Within GGA-PBE, a sheet of Hf2SnS3O3 (remark: doubtful: it includes the strain energy of another functional's geometry) is found to have a mixing energy relative to isostructural Hf2SnS6 and Hf2SnO6 sheets of -28.85 meV per atom.